First-principles data

- BiBrCl$_2$ (Cm): r2SCAN shifted to the HSE06 gap with spin–orbit coupling static refractive index n(0) 2.20, high-frequency relative permittivity 4.83, n(589 nm) 2.36, long-wavelength refractive-index anisotropy 0.102, optical birefringence at 589 nm 0.139, Abbe no. 8.5